First-principles data

the aqueous equilibrium [In(H2O)6]³⁺ + C2H6O7P2²⁻ ⇌ [In(C2H6O7P2)(H2O)4]⁺ + 2 H2O, ligand, in any protonation state: 1-hydroxyethane-1,1-diphosphonate by PBE0-D3(BJ)/SMD//B3LYP-D4 with no outer waters (remark: the same calculation in ωB97M-V/SMD missed its lab check; the method's mean absolute error on like measurements is 8.8 log units) -> log10 of the binding constant at 25 °C 22.7
LaPt2Si2 (space group P4/nmm, No. 129), r2SCAN lattice parameters and atomic positions by LAK + Boltzmann transport with a constant relaxation time (remark: the same calculation in r2SCAN missed its lab check on Hall coefficients for a constant mean free path; the mean Hall coefficient's sign depends on the scattering that is assumed; so anisotropic that a polycrystal's value can lie far from the mean) -> ordinary weak-field Hall coefficient at 295 K (negative if electron-like) (field along a) 0.753 ×10⁻¹⁰ m³/C, ordinary weak-field Hall coefficient at 295 K (negative if electron-like) (field along c) -0.571 ×10⁻¹⁰ m³/C, ordinary weak-field Hall coefficient at 295 K (negative if electron-like) (averaged over directions) 0.312 ×10⁻¹⁰ m³/C